bare Mo(110) vs. amorphous Si<sub>3</sub>N<sub>4</sub>, NH<sub>2</sub> and NH densities 4.3 and 4.3 nm⁻², initial uptake of bis(tert-butylimido)bis(dimethylamido)molybdenum after the inhibitor ethanol (100 Pa; a full layer wherever it stays), precursor partial pressure 10 Pa | transition-state theory on rev-vdW-DF2//r2SCAN+rVV10 (no better than guessing on published processes) (remark: this method missed its lab check on sticking probabilities; first steps on ideal surfaces, not a film's selectivity; one patch of a glass that a learned potential made; the limits are for a further step that takes 1 s or no time; the slab has a lower form; this approach missed its lab check on selectivity; uptake on Mo(110) is rough; uptake on Si3N4 is rough) | lower limit of log10 of the uptake rate on Mo(110) over that on Si3N4 (150 °C): -35.3 | lower limit of log10 of the uptake rate on Mo(110) over that on Si3N4 (250 °C): -29.0 | lower limit of log10 of the uptake rate on Mo(110) over that on Si3N4 (350 °C): -24.7 | upper limit of log10 of the uptake rate on Mo(110) over that on Si3N4 (150 °C): -18.8 | upper limit of log10 of the uptake rate on Mo(110) over that on Si3N4 (250 °C): -15.4 | upper limit of log10 of the uptake rate on Mo(110) over that on Si3N4 (350 °C): -13.1